Simulation summary

| Compound | Symmetry | System | Method | Remark | Result | lab value |
|---|---|---|---|---|---|---|
| AgBSe2 | I-42d | - | evGW0 from r2SCAN | - | lowest direct quasiparticle bandgap at the evGW₀ level 2.91 eV | - |
| Mn2BaAs2 | P-3m1 | - | Boltzmann equation in r2SCAN | without scattering by spins | max-to-min anisotropy ratio of the phonon thermal conductivity at 300 K from r²SCAN BTE calculations 1.09; lowest principal lattice thermal conductivity at 300 K from the phonon Boltzmann equation with r2SCAN force constants 6.50 W/(m K); lattice thermal conductivity (κ_xx + κ_yy + κ_zz)/3 at 300 K in r2SCAN 6.9 W/(m K) | - |
| rhombohedral perovskite GaLaO3 | - | - | r²SCAN | - | lattice contribution to the thermal conductivity at 300 K, maximized over direction (Boltzmann equation, r2SCAN functional) 4.09 W/(m K) | - |
| Ga2SiO5 | Pnnm | - | HSE06 | - | volume 11.7 Å3/atom | - |
| Nd4CS2 | Cmmm | - | Meep, on r2SCAN | - | WGP ER (λ = 365 nm) 14.7 dB; pass-axis transmittance of the wire grid at 365 nm 66 % | - |
| Ga2Sr | P6/mmm | - | r²SCAN | - | volume 25.7 Å3/atom | - |
| Ag3SbTe3 | R3c | - | r2SCAN+rVV10 | - | density ρ 6.90 g/cc; signed distance to the hull of all other phases (positive above) 52 meV/atom; cohesive energy per atom 2.88 eV per atom | - |
| NaAlTe2 | I4/mcm | - | HSE06 | - | enthalpy of formation -0.81 eV per atom | - |
| scheelite-type CrErO4 | - | - | r2SCAN+U | - | enthalpy of formation -2.81 eV per atom | - |
| Ru2Mo | Cmcm | start: r²SCAN | G0W0 from r2SCAN | - | inelastic lifetime τ of 2 eV electrons in the G0W0 approximation 7.6 fs; single-shot GW inelastic MFP of excited electrons at 2 eV 2.86 nm; quasihole lifetime at 2 eV from one-shot GW 4.7 fs; inelastic scattering length of holes at 2 eV in the G0W0 approximation 1.4 nm; single-shot GW inelastic MFP of excited electrons at 5 eV 1.7 nm | - |
| In2CdGeN4 | I-42m | - | Boltzmann equation in r2SCAN+rVV10 | - | off-diagonal fraction κ_OD/κ_L at 300 K (BTE, r2SCAN) 0.33 %; max-to-min anisotropy ratio of the phonon thermal conductivity at 300 K from r²SCAN BTE calculations 1.13; lowest principal lattice thermal conductivity at 300 K from the phonon Boltzmann equation with r2SCAN force constants 33.64 W/(m K); mean ratio of phonon line width to phonon frequency at 300 K (DFT-BTE, r2SCAN) 0.51 %; BTE-calculated mean phonon thermal conductivity κ_ph at 300 K using the r²SCAN functional 36.54 W/(m K) | - |
| ordered SnTe0.5Se0.5 | Pm | (001) surface plane | r2SCAN+rVV10 | - | surface energy 0.30 J m-2 | - |
| Sc2CaTe4 | P2/m | - | HSE06 | - | theoretical energy gap 0.91 eV | - |
| IrSc3O | Cmcm | (110) surface plane | r²SCAN | - | surface energy 1.40 J m-2 | - |
| ordered Sc0.5Al0.5N | Pmc2_1 | - | r²SCAN | - | theoretical lowest direct bandgap 3.42 eV | - |
| rutile TiO2 | P42/mnm | wavelength: 589 | HSE06 with independent particles, at long wavelengths | - | HSE06 independent-particle refractive index in the long-wavelength limit 2.34; Δn(ω→0) (IPA on HSE06 bands) 0.179 | refractive index = 2.76 (rutile, average), size of the birefringence = 0.287 (rutile, at 589 nm) |
| Sc2OSe2 | Pnma | temperature: 300 | r²SCAN | - | lattice contribution to the thermal conductivity at 300 K, maximized over direction (Boltzmann equation, r2SCAN functional) 6.20 W/(m K); Tr(κ_L)/3 of the isotopically pure material at 300 K (BTE, r2SCAN functional) 3.63 W/(m K); τ_4ph⁻¹/τ_tot⁻¹ for heat-carrying modes (r2SCAN-BTE, T = 300 K) 6.5 %; phonon mean free path at 50% cumulative lattice thermal conductivity at 300 K (BTE, r2SCAN) 15.4 nm; r2SCAN phonon thermal conductivity in the a direction at 300 K from Boltzmann transport theory 1.85 W/(m K); κ_ph(300 K) parallel to b from the Peierls–Boltzmann equation at the r²SCAN level 6.20 W/(m K) | - |
| Ti3ZrGe4O12 | I4mm | - | HSE06 | - | volume 13.1 Å3/atom | - |
| Cd4BeTe5 | I-4 | temperature: 300, grain: 20, mass of: Be, mass: 112.4 | Boltzmann equation in r2SCAN, with Be's mass set to 112.4 | - | relative coherence contribution to the lattice thermal conductivity at 300 K (BTE, r2SCAN, one element's mass changed) 2.71 %; 4-phonon to total scattering rate ratio τ_4ph⁻¹/τ_tot⁻¹ for heat-carrying modes with one element's mass rescaled (phonon BTE, r2SCAN, 300 K) 16.1 %; Λ_50 at 300 K (phonon BTE, r2SCAN, mass of one element changed) 168.3 nm; lattice thermal conductivity along the a axis at 300 K from the Boltzmann transport equation in r2SCAN with the atomic mass of one element changed 4.39 W/(m K); κ_l,b (300 K, BTE, r2SCAN, mass substitution on one element) 4.39 W/(m K); lattice thermal conductivity along the c axis at 300 K (BTE, r2SCAN, one element's mass modified) 4.05 W/(m K) | - |
| CrPb3O6 | Cmc2_1 | - | r2SCAN+U | - | bulk elastic modulus 46 GPa | - |
| Al2Li3 | R-3m | - | r²SCAN | - | Drude plasma frequency calculated with r2SCAN 5.35 eV; electrical resistivity of a square nanowire 8 nm wide at 300 K (r2SCAN) 28.3 μΩ·cm; Ziman resistivity ρ_e-ph at T = 77 K 1.03 μΩ·cm; Drude mean free time of electrons at 300 K from the r2SCAN functional 16.3 fs; phonon-limited (1/ρ)(dρ/dT) at T = 300 K from r2SCAN 0.405 % per K; resistivity anisotropy ρ_max/ρ_min (r2SCAN) 1.26 | - |
| RuCu2Al7 | P4/mnc | (211) surface | r²SCAN | - | workfunction 4.24 eV | - |
| WNiSr2O6 | I4/m | - | HSE06, on the structure from r2SCAN+U, of the electrons alone, at long wavelengths | - | double refraction 0.005; optical refractive index 2.085 | - |
| CuLa2Sb4 | P-4m2 | (111) surface plane | r2SCAN+rVV10 | - | surface energy 1.00 J m-2 | - |